DFT results

## reaction of the OH⁻ anion with YCl$_{2}$(H$_{2}$O)–OY(OH)$_{2}$(H$_{2}$O) (model compound for Y$_{2}$O$_{3}$) that cleaves the Y–O linkage in water, 3 extra explicit H2O, [etchant] = 1 M, hydrolysis pathway
r2SCAN-D4/SMD//B3LYP-D4 results
remark: this method missed its lab check; the change with temperature is unreliable; rough, as its top isn't a saddle; the metal has fewer neighbors than in many solids, so may react far more easily than its film; the metal may hold too few waters; ωB97M-V's barriers on metals are below measured ones; forms with a further bridge, which can be much lower, were left out
per-bond log10 TST rate (rate in s⁻¹) for 1 M etchant at T = 80 °C: 5.7